Calculated properties

1. AgZnInSe3 in I-42d, start: r²SCAN, carriers: electrons: G0W0@r²SCAN, with spin-orbit coupling where it matters, averaged at 300 K, over all directions mean electron mass by G0W0 0.113 mₑ
2. PbTi2O6 in C2/m: G0W0@r²SCAN, with spin-orbit coupling where it matters, averaged at 300 K, over all directions mean electron mass by G0W0 0.70 mₑ
3. chalcopyrite cadmium silicon phosphide, start: r²SCAN, carriers: electrons: G0W0@r²SCAN, with spin-orbit coupling where it matters, averaged at 300 K mean electron mass by G0W0 0.42 mₑ
4. TiSnO4 in Cmm2: G0W0@r²SCAN, with spin-orbit coupling where it matters, averaged at 300 K, over all directions mean electron mass by G0W0 0.76 mₑ
5. zircon-type NbBO4: G0W0@r²SCAN, with spin-orbit coupling where it matters, averaged at 300 K, over all directions mean electron mass by G0W0 4.61 mₑ
6. Ti2SnO6 in P-31m: G0W0@r²SCAN, with spin-orbit coupling where it matters, averaged at 300 K, over all directions mean electron mass by G0W0 0.821 mₑ
7. Ag2HgSiS4 in Pna21: G0W0@r²SCAN, with spin-orbit coupling where it matters, averaged at 300 K, over all directions mean electron mass by G0W0 0.215 mₑ
8. silver indium sulfide in Pna21: G0W0@r²SCAN, with spin-orbit coupling where it matters, averaged at 300 K, over all directions mean electron mass by G0W0 0.166 mₑ
9. Ag2CdSiTe2Se2 in C2: G0W0@r²SCAN, with spin-orbit coupling where it matters, averaged at 300 K, over all directions mean electron mass by G0W0 0.129 mₑ
10. Ag2HgGeTeSe3 in Cm, start: HSE06, carriers: electrons: G0W0@HSE06, with spin-orbit coupling where it matters, averaged at 300 K mean electron mass by G0W0 0.09 mₑ
11. Ag2MgSiTe4 in I-42m: G0W0@r²SCAN, with spin-orbit coupling where it matters, averaged at 300 K, over all directions mean electron mass by G0W0 0.172 mₑ